bare Ru(0001) slab, (ethylcyclopentadienyl)(pyrrolyl)ruthenium adsorbed on a full inhibitor layer of aniline (bound by aniline → C6H6N* + ½ H2; 1.9 per nm²), 1.57 nm² cell by transition-state theory on r2SCAN+rVV10 (remark: not checked against measurements; the inhibitors move aside, over an unknown barrier; with estimated vibrations) -> Arrhenius activation energy of molecular desorption at 250 °C 1.89 eV, log10(ν_des / s⁻¹) for desorption of the intact molecule at 250 °C 18.4, log10 of the molecular desorption rate constant in s⁻¹ at 150 °C -4.2, log10 of the molecular desorption rate constant in s⁻¹ at 250 °C 0.2, log10 of the molecular desorption rate constant in s⁻¹ at 350 °C 3.1
gaseous Hf(SiH3)4, name: tetrakis(silyl)hafnium by ωB97M-V//ωB97X-D3(BJ) -> Hf 5d weight in the excess-electron MO of the relaxed anion 85 %, H 1s weight in the excess-electron MO of the relaxed anion 8 %, residual weight of the relaxed anion's extra-electron orbital after projecting out the occupied free-atom shells 7 %, RMS orbital radius of the additional electron in the relaxed negative ion 1.8 Å
bare Mo(110) slab, reaction MoO2Cl2 → MoOCl2* + O* at a full inhibitor layer of 3-hexyne (bound by hexyne → C6H9* + ½ H2; 3.3 per nm²), 1.54 nm² cell, gas at 10 Pa by transition-state theory on optB88-vdW//r2SCAN+rVV10 (remark: not checked against measurements; from a constrained structure, not a true saddle; the adsorbed precursor is ionized, so this holds only at about one per cell; the top may be a constrained point on the way into the layer; with estimated vibrations) -> log10[k(400 °C)/s⁻¹] for the adsorbed precursor state reacting 3.8
amorphous InGaZnO_x (In/Ga/Zn molar ratio 1/3/2), O atom (neighbours Zn at 1.96 Å (which has 5 O), Zn at 2.05 Å (5 O), Zn at 2.05 Å (5 O), In at 2.11 Å (6 O)), defect-free, quenched sample 3 by LAK ΔSCF on r2SCAN geometries (remark: not checked against measurements; a learned potential made the glass) -> O 1s core-level binding energy shift relative to the O average in the defect-free film -0.47 eV